Computed values

## wurtzite-type ZnO with beryllium substituted on 8.33% of the cation sites, (0001) film, +3% biaxial strain, one Zn₄₄Be₄O₄₈ SQS, lowest-barrier unconstrained switching path found, 48 f.u.
GGA-PBEsol results
remark: not checked against measurements
ferroelectric switching barrier: 44.9 meV per formula unit